DFT results

r²SCAN run on (112)-oriented ZrPtZn₅ surface in P4/mmm, No. 123, top layer 2 Zn, then ZrPtZn finished: outward relaxation of surface Zn atoms relative to the slab center = 0.00 Å
r²SCAN run on PtGe₂ (platinum digermanide) in Pnnm, No. 58, (010) slab, top layer Ge, then Pt finished: outward relaxation of surface Ge atoms relative to the slab center = -0.10 Å
r²SCAN run on Ca2ZnAsN in P21/m, (001) surface, ending in Ca over As finished: outward relaxation of surface Ca atoms relative to the slab center = -0.16 Å
r2SCAN+rVV10 run on Sn2Te5 in C2/m, (20-1) surface, ending in Te over Te and Sn finished: outward relaxation of surface Te atoms relative to the slab center = -0.44 Å
r²SCAN run on (110)-oriented Sr₄ZnIn₃ surface in P4/mmm, No. 123, top layer Sr₄ZnIn₃, then Sr₄ZnIn₃ finished: outward relaxation of surface Zn atoms relative to the slab center = -0.27 Å, outward relaxation of surface In atoms relative to the slab center = -0.13 Å
r²SCAN run on (102)-oriented ErBi₂O₄Cl surface in P4/mmm, No. 123, top layer O, then O and Bi finished: outward relaxation of surface O atoms relative to the slab center = -0.24 Å
r²SCAN run on (001)-oriented Y₂Sc₃Rh₂ surface in C2/m, No. 12, top layer Sc, then Rh finished: outward relaxation of surface Sc atoms relative to the slab center = -0.21 Å
r2SCAN+rVV10 run on Eu2PI in R-3m, (10-11) surface, ending in half a plane of I over Eu finished: outward relaxation of surface I atoms relative to the slab center = 0.09 Å
r²SCAN run on (111)-oriented SrIrO₄ surface in C2/c, No. 15, top layer O, then O and O finished: outward relaxation of surface O atoms relative to the slab center = -0.12 Å
r²SCAN run on (101̄)-oriented PdAuSe₄ surface in P2/m, No. 10, top layer a half-occupied layer of Pd, then Se finished: outward relaxation of surface Pd atoms relative to the slab center = -2.33 Å
r2SCAN+rVV10 run on (110)-oriented Tl₃NbSe₄ surface in I4̄3m, No. 217, top layer a half-occupied layer of Tl, then Se finished: outward relaxation of surface Tl atoms relative to the slab center = -0.45 Å
r²SCAN run on (011̄2)-oriented Sr₅Al₉ surface in R3̄m, No. 166, top layer Sr, then Al and Sr finished: outward relaxation of surface Sr atoms relative to the slab center = 0.02 Å